First-principles data

formula	system	method	remark	free-surface segregation energy from a substitutional site in bulk Mo (negative if bound) (solute at its most stable site on either fracture surface) [eV]
sigma-9 (114)[11̄0] symmetric tilt grain boundary in bcc Mo containing Re	one solute atom per 0.84 nm²	r2SCAN meta-GGA	not checked against measurements	-0.12